Simulation summary

cyclo[C(CH(CH$_{3}$)$_{2}$)CHCHC(CH$_{2}$)CHCH]/Ru(0001) adsorption system | optB88-vdW//rev-vdW-DF2 (remark: the same calculation in rev-vdW-DF2 missed its lab check) | formation energy relative to CH$_{4}$(g) and H$_{2}$(g): 6.05 eV
CH$_{3}$C(C)NCHCHN/NiAl(110) with mixed Al/Ni termination | r2SCAN+rVV10//rev-vdW-DF2 (remark: the same calculation in rev-vdW-DF2 missed its lab check) | formation energy taking CH$_{4}$(g), NH$_{3}$(g) and H$_{2}$(g) as reference states: 6.85 eV